Q: What does r2SCAN meta-GGA give for CrFe14Ir (Cmmm)?
A: The DOS at the Fermi level (SOC included) is 0.48 per eV per atom and the cohesive energy with SOC is 4.68 eV atom⁻¹.

Task: estimate the r2SCAN + SOC result for Ba2LaNbO6 (Fm-3m).
Answer: VB spin splitting 0.00 meV, valence-band linear Rashba/Dresselhaus spin-splitting coefficient 0.00 eV Å, SOC-induced conduction-band spin splitting 0.00 meV and CB spin-splitting coefficient α 0.00 eV Å